DFT results

[rev-vdW-DF2] an adlayer of CH on Mo(110), 1.12 nm² cell: mean formation energy per adsorbate (0.9 per nm², against CH4(g) and H2(g)) = 0.17 eV, mean formation energy per adsorbate (3.6 per nm², against CH4(g) and H2(g)) = 0.12 eV, mean formation energy per adsorbate (5.3 per nm², against CH4(g) and H2(g)) = 0.32 eV, mean formation energy per adsorbate (7.1 per nm², against CH4(g) and H2(g)) = 0.41 eV, mean formation energy per adsorbate (8.9 per nm², against CH4(g) and H2(g)) = 0.55 eV, mean formation energy per adsorbate (10.7 per nm², against CH4(g) and H2(g)) = 0.68 eV
[optB88-vdW//rev-vdW-DF2] an adlayer of CH3C on Al/Rh-terminated RhAl(110), 1.01 nm² cell (remark: not checked against measurements; at best metastable in rev-vdW-DF2; a forced packing, past saturation): mean formation energy per adsorbate (11.9 per nm², against CH4(g) and H2(g)) = 3.33 eV
[optB88-vdW//rev-vdW-DF2] an adlayer of CN on Si-terminated TiSi(210) (axes b < c < a), 0.97 nm² cell (remark: not checked against measurements; at best metastable in rev-vdW-DF2; a forced packing, past saturation): mean formation energy per adsorbate (13.3 per nm², against CH4(g), NH3(g) and H2(g)) = 3.20 eV
[optB88-vdW//rev-vdW-DF2] an adlayer of CH3O on Si-terminated CoSi2(111), 1.12 nm² cell (remark: not checked against measurements; the surface itself rearranges; at best metastable in rev-vdW-DF2; may be far too high, as forms that rebuild the surface were set aside): mean formation energy per adsorbate (13.5 per nm², against CH4(g), H2O(g) and H2(g)) = 1.01 eV
[r2SCAN+rVV10//rev-vdW-DF2] an adlayer of CH on Al-terminated Al3Ta(110), 1.4 nm² cell (remark: not checked against measurements; the surface itself rearranges): mean formation energy per adsorbate (8.6 per nm², against CH4(g) and H2(g)) = 1.79 eV, mean formation energy per adsorbate (9.3 per nm², against CH4(g) and H2(g)) = 1.81 eV, mean formation energy per adsorbate (10.0 per nm², against CH4(g) and H2(g)) = 1.85 eV
[r2SCAN+rVV10//rev-vdW-DF2] an adlayer of N(CH3)2 on W(110), 1.14 nm² cell (remark: lies above a mixture of thinner and denser layers in rev-vdW-DF2): mean formation energy per adsorbate (4.4 per nm², against CH4(g), NH3(g) and H2(g)) = 0.86 eV
[RPBE//rev-vdW-DF2] adlayer of Cp on Al-terminated γ-TiAl(110), slab cell with a surface area of 1.83 nm² (remark: not checked against measurements): mean formation energy per adsorbate (3.8 per nm², against CH4(g) and H2(g)) = 7.09 eV, mean formation energy per adsorbate (4.4 per nm², against CH4(g) and H2(g)) = 7.17 eV
[optB88-vdW//rev-vdW-DF2] an adlayer of atomic C on Si-terminated Mo3Si(110), 1.35 nm² cell (remark: not checked against measurements; lies above a mixture of thinner and denser layers in rev-vdW-DF2): mean formation energy per adsorbate (3.0 per nm², against CH4(g) and H2(g)) = 2.43 eV
[RPBE//rev-vdW-DF2] an adlayer of SiF on Ru/Si-terminated CsCl-type RuSi(110), 0.97 nm² cell (remark: not checked against measurements): mean formation energy per adsorbate (1.0 per nm², against HF(g), SiH4(g) and H2(g)) = -1.34 eV, mean formation energy per adsorbate (4.1 per nm², against HF(g), SiH4(g) and H2(g)) = -1.30 eV, mean formation energy per adsorbate (8.2 per nm², against HF(g), SiH4(g) and H2(g)) = -1.21 eV
[optB88-vdW//rev-vdW-DF2] SiH overlayer on ScSi(010) (mixed Sc/Si termination, c < a < b), slab cell with a surface area of 1.16 nm² (remark: not checked against measurements; lies above a mixture of thinner and denser layers in rev-vdW-DF2): mean formation energy per adsorbate (5.2 per nm², against SiH4(g) and H2(g)) = -0.38 eV
[r2SCAN+rVV10//rev-vdW-DF2] surface-bound HCOO on the (101̄1) facet of ruthenium, slab cell with a surface area of 0.93 nm²: mean formation energy per adsorbate (7.6 per nm², against H2O(g), CH4(g) and H2(g)) = 0.68 eV, mean formation energy per adsorbate (8.6 per nm², against H2O(g), CH4(g) and H2(g)) = 1.05 eV, mean formation energy per adsorbate (10.8 per nm², against H2O(g), CH4(g) and H2(g)) = 1.67 eV
[RPBE//rev-vdW-DF2] adsorbed layer of SiF on Si-terminated NbSi₂(101̄2), slab cell with a surface area of 1.53 nm² (remark: not checked against measurements; the surface itself rearranges; at best metastable in rev-vdW-DF2): mean formation energy per adsorbate (11.7 per nm², against HF(g), SiH4(g) and H2(g)) = -0.76 eV, mean formation energy per adsorbate (13.0 per nm², against HF(g), SiH4(g) and H2(g)) = -0.64 eV
[r2SCAN+rVV10//rev-vdW-DF2] adlayer of TiCp on Si-terminated C54-TiSi2(111), slab cell with a surface area of 1.82 nm² (remark: not checked against measurements; may be too high, as it was run without spin): mean formation energy per adsorbate (0.6 per nm², against Ti(s), CH4(g) and H2(g)) = 3.67 eV, mean formation energy per adsorbate (1.1 per nm², against Ti(s), CH4(g) and H2(g)) = 3.66 eV, mean formation energy per adsorbate (1.7 per nm², against Ti(s), CH4(g) and H2(g)) = 3.66 eV, mean formation energy per adsorbate (2.2 per nm², against Ti(s), CH4(g) and H2(g)) = 3.66 eV, mean formation energy per adsorbate (2.8 per nm², against Ti(s), CH4(g) and H2(g)) = 3.88 eV, mean formation energy per adsorbate (3.3 per nm², against Ti(s), CH4(g) and H2(g)) = 4.08 eV
[rev-vdW-DF2] an adlayer of CN on Rh(111), 1.01 nm² cell: mean formation energy per adsorbate (9.9 per nm², against CH4(g), NH3(g) and H2(g)) = 2.85 eV, mean formation energy per adsorbate (10.9 per nm², against CH4(g), NH3(g) and H2(g)) = 2.99 eV, mean formation energy per adsorbate (12.9 per nm², against CH4(g), NH3(g) and H2(g)) = 3.24 eV, mean formation energy per adsorbate (15.9 per nm², against CH4(g), NH3(g) and H2(g)) = 3.67 eV
[rev-vdW-DF2] an adlayer of atomic O on Al/Co-terminated CoAl(110), 0.91 nm² cell (remark: not checked against measurements; the surface itself rearranges; at best metastable in rev-vdW-DF2; lies above a mixture of thinner and denser layers in rev-vdW-DF2): mean formation energy per adsorbate (14.3 per nm², against O2(g)) = -3.18 eV
[RPBE//rev-vdW-DF2] Al₃Ti(110)-Al surface carrying an atomic C adlayer, slab cell with a surface area of 1.4 nm² (remark: not checked against measurements): mean formation energy per adsorbate (0.7 per nm², against CH4(g) and H2(g)) = 2.52 eV